DFT results

optB88-vdW//rev-vdW-DF2 run on surface reaction CHCHCCH2O* + O* ⟶ CCHCCH2O* + OH* on the Ru(10-11) slab (remark: not checked against measurements) finished: reaction energy for separately adsorbed reactants and products = 0.56 eV